{"compound": "a-InGaZnO4 (cooling rate 3 K/ps)", "system": "O atom (bonded to 2 In and 3 Zn; to 2 In and 2 Zn without the defect; 3.58 Å from the defect) at interstitial H (charge -1; as a hydroxyl; nearest metals Ga at 2.4 Å, Ga at 2.4 Å, Zn at 2.5 Å, In at 3.1 Å and In at 3.2 Å)", "method": "r2SCAN", "remark": "not checked against measurements; a learned potential made the glass; metals trap two of the electrons, and in HSE06 such forms are almost never as stable as charge +1; includes a lasting rearrangement of the glass; without the cell's charged background, about 0.2 eV higher per unit of positive charge; with the core hole its sign may differ", "O 1s XPS binding energy shift (initial-state approximation) referenced to the mean of all O sites in the defect-free film [eV]": -0.20, "initial-state chemical shift of the O 1s XPS binding energy from the same atom's defect-free value [eV]": -0.08}
{"compound": "amorphous In2O3", "system": "O atom (bonded to 4 In; 3.80 Å from the defect) at interstitial H (charge +1; as a hydroxyl; nearest metals In at 2.6 Å, In at 2.8 Å, In at 2.9 Å, In at 3.2 Å and In at 3.3 Å)", "method": "r2SCAN", "remark": "not checked against measurements; a learned potential made the glass; without the cell's charged background, about 0.2 eV higher per unit of positive charge; with the core hole its sign may differ", "O 1s XPS binding energy shift (initial-state approximation) referenced to the mean of all O sites in the defect-free film [eV]": 0.21, "initial-state chemical shift of the O 1s XPS binding energy from the same atom's defect-free value [eV]": -0.02}